Calculated properties

compound	space group	method	r2SCAN gap without the coupling [eV]
Tl₂BiNpO₆	#225	r2SCAN meta-GGA	0.51
Sr₃Cu₂Cd₂Sb₄	#164	r2SCAN meta-GGA	0.40
CsAlH2	Cmcm	r2SCAN meta-GGA	1.04
C₁₆H₁₄CdN₄O₂Se₂	#14	r2SCAN meta-GGA	2.62